Simulation summary

When ordered Ir2Si0.5Ge0.5 in #31 is calculated with r2SCAN, the formation energy is -0.28 eV per atom.
We ran BLYP on Ag3Ba2Sn3SrY3 in #44 (remark: doubtful: it includes the strain energy of another functional's geometry) and found that its formation energy is -0.46 eV per atom.
When Zr3S2Te2Se2 in P1 (P1 order with 40% unlike pairs) is calculated with GAM (remark: doubtful: it includes the strain energy of another functional's geometry), the formation energy is -0.80 eV per atom.
We ran HSE06 on AgAuIn4Pd6 in #156 (remark: doubtful: it includes the strain energy of another functional's geometry) and found that its formation energy is -0.56 eV per atom.
When Sc3Fe2Cu in P4/mmm is calculated with r2SCAN, the formation energy is 0.01 eV per atom.
When Hf3In2 in #166 is calculated with PET-OMat-S (machine-learned potential), the formation energy is -0.09 eV per atom.
When AlO7ScZn4 in #194 is calculated with MACE-MPA-0 (machine-learned potential), the formation energy is -2.27 eV per atom.
We ran PET-OMAD-S (machine-learned potential) on AlBGaP3 in #8 and found that its formation energy is -0.34 eV per atom.